Calculated properties

According to PBEsol, tetragonal La8AgAuAl2 in I4/mmm (remark: without LO-TO splitting) has a highest zone-center phonon frequency of 225 cm-1.

At the HSE06 level, CsKH2 in R3m (remark: without LO-TO splitting) shows a highest zone-center phonon frequency of 747 cm-1.

According to HSE06, tetragonal AgIn5 in P4/mmm (remark: without LO-TO splitting) has a highest zone-center phonon frequency of 109 cm-1.

At the r2SCAN level, orthorhombic La2AlGa in Amm2 (remark: without LO-TO splitting) shows a highest zone-center phonon frequency of 272 cm-1.